| crystal | functional | computed band gap [eV] |
|---|---|---|
| antifluorite K$_{2}$S | PBE | 2.32 |